DFT results

crystal; theory; ΔEST of the inserting species [kJ mol⁻¹]
pathway for CHCl insertion into the H3Si-SiH3 bond; MP2 (Psi4, basis: jun-cc-pV(Q+d)Z); 15.35
pathway for BF insertion into the H3C-SiH3 bond; CCSD(T) (Psi4, basis: def2-TZVPD); 345.02